Within PBEsol, Co3Mn2Ru2Ni in P-4m2 is found to have a formation energy of 0.05 eV per atom.
Within HSE06, paramelaconite (Cu₄O₃) (uniaxial strain ∥ [100]: -1.5%) is found to have a net magnetic moment of 0.29 μB per atom.
NaZrPO5 in C2/c was studied in r2SCAN, where its formation energy equals -2.99 eV per atom.
C₉H₄ClN₃S₂ in P2₁/c was studied in r2SCAN+rVV10, where its hole mass (harmonic mean over directions) equals 3.327 m_e.
Within LAK, Mg₃BeN₂O in P4/mmm is found to have a theoretical band gap of 2.05 eV.
Within PBEsol, MgVSbO₆ in Cm is found to have a formation energy of -2.08 eV per atom.
Rb₂Pt₃S₄ in Fmmm ((001)-plane biaxial strain: -2%) was studied in r2SCAN, where its theoretical band gap equals 1.59 eV.
ordered Cd₀.₂Hg₀.₈Se₀.₂Te₀.₈ in Imm2 ((001)-plane biaxial strain: -2%) was studied in PBEsol, where its volume equals 32.7 Å³ per atom.
Within r2SCAN, NaSrSb in P6₃/mmc is found to have a volume of 31.9 Å³ per atom.
Au7Co in Fm-3m was studied in HLE17 (remark: not the ground state), where its net magnetic moment equals 0.22 μB per atom.
Ti₂Pt₃ in Cmcm (uniaxial strain ∥ [001]: +2.4%) was studied in MEAM (force field), where its volume equals 15.8 Å³ per atom.
Within PBEsol, K₂Te₅ in C2/m is found to have a shear modulus (Hill average) of 8.52 GPa, a Young's modulus (Hill average) of 22.47 GPa, a Poisson's ratio (Hill average) of 0.318, a longitudinal speed of sound in a polycrystal of 2.601 km/s, a transverse speed of sound in a polycrystal of 1.343 km/s and an elastic Debye temperature of 135.7 K.
Hf5Cr2N3 in R-3m was studied in r2SCAN, where its theoretical band gap equals 0.00 eV.
Within PET-OMAD-S (machine-learned potential), Cs₄CuAuAs₂ in C2/m is found to have a volume of 33.9 Å³ per atom.
Within SevenNet-l3i5+D3(BJ) (machine-learned potential), Ga₂Al₅P₇ in R3m is found to have a bulk modulus of 91 GPa.
C₂₀H₂₄N₄O₁₀ in P1̄ was studied in mTASK (remark: doubtful), where its hole mass (harmonic mean over directions) equals 4.926 m_e.